First-principles data

cubic perovskite strontium chromite, face: (0 0 1) by the study of a magnetic slab (r²SCAN) -> m_surf − m_bulk for the most magnetic element -0.31 μ_B